AlF$_{2}$⁻ formation by electron attachment to gas-phase AlOF$_{2}$ with loss of a neutral oxygen atom was studied in ωB97M-V//ωB97X-D3(BJ) (remark: not checked against measurements), where its thermodynamic energy threshold E$_{thr}$ at 0 K equals 2.56 eV.
Within r2SCAN with semicore states, a Ga atom (bonded to 5 O at 1.86 to 2.08 Å) in amorphous InGaZnO_x (In/Ga/Zn molar ratio 2/1/1) (defect-free, quenched sample 1) (remark: such values missed their lab check; a learned potential made the glass) is found to have a ⁷¹Ga quadrupolar coupling constant C_Q of 13.8 MHz.
Within transition-state theory on r2SCAN+rVV10, the reaction HfCl4 → HfCl3* + Cl* at a full inhibitor layer of dichlorodimethylsilane (bound by SiMe2Cl2 → SiC2H6* + 2 Cl*; 2.0 per nm²) on bare W(110) (1.48 nm² cell, gas at 10 Pa) (remark: not checked against measurements; from a constrained structure, not a true saddle; the inhibitors move aside, over an unknown barrier; with estimated vibrations) is found to have an activation energy for reaction out of the adsorbed state from the Arrhenius equation at 250 °C of 0.29 eV, a log10 of the pre-exponential factor for the reaction from the adsorbed state in s⁻¹ at 250 °C of 13.1, a log10[k(250 °C)/s⁻¹] for the adsorbed precursor state reacting of 10.3, a log k$_{b}$ (base 10, backward reaction, s⁻¹) at 250 °C of 12.6 and a log10 of the forward turnover frequency in s⁻¹ at 250 °C, neglecting the reverse reaction of 4.1.
Y$_{4}$C$_{5}$ (Pbam) (r2SCAN structure, axes c < a < b) was studied in HSE06 + Boltzmann transport with a constant mean free path (remark: the same calculation in r2SCAN missed its lab check), where its apparent carrier concentration from the magnitude of the mean Hall coefficient at 295 K equals 3.67 ×10²² cm⁻³ and its Hall mobility per nm of mean free path at 295 K equals 0.787 cm2/V·s.
Migration of the Ru interstitial in 3C-silicon carbide (F$\bar{4}$3m) (path: the lowest for long-range travel, charge +2) was studied in DFT (PBEsol) (remark: a rival form or path lies close; not checked against measurements), where its ΔV$_{m}$ (> 0 if the migration barrier rises under compression) equals 2.9 Å³, its lowest slope of migration energy vs. tensile biaxial strain in the (001) plane among hop orientations equals -111 meV/%, its dE_m/dε for in-plane biaxial strain, (001) plane (ε > 0 in tension, max. over orientations) equals -22 meV/%, its (∂E$_{m}$/∂ε)_min over orientations, uniaxial stress along [110], tension positive equals -83 meV/% and its largest (most positive) strain coefficient of the migration energy among orientations, under uniaxial tension along [110] equals 31 meV/%.
Within r2SCAN+rVV10, Hf$_{0.5}$Zr$_{0.5}$O$_{2}$, tetragonal, S.G. P42/nmc, cation sites 6.25% Y and 6.25% Ta (clamped to the polar phase's (001) plane at -2% biaxial strain, in its own lowest orientation, one quasi-random Hf14Zr14Y2Ta2O64 cell) (remark: this method missed its lab check; functionals disagree widely) is found to have a ⟨ε^S⟩, static relative permittivity of 53.3, an out-of-plane static k value at fixed strain (4-fold axis perpendicular to the film plane) of 21.4, a lowest principal low-frequency permittivity at constant strain, electronic plus ionic of 21.1, a second-largest principal static permittivity at constant strain of 61.6 and a largest principal static dielectric constant at fixed strain of 77.2.
Within CCSD(T)//PBE0-D3(BJ), the gas-phase reaction PCl2(OEt) → PCl2 + OEt (remark: not checked against measurements) is found to have a bond dissociation energy at 298 K (as an enthalpy) of 369.5 kJ/mol.
Within rev-vdW-DF2, the reaction Mo(cyclo[CCHCHCHCHCH])(C6H6)* → Mo(C6H6)* + cyclo[CCHCHCHCHCH]* on Mo(111) (remark: this method missed its lab check) is found to have an activation energy from the adsorbed reactant of 0.19 eV.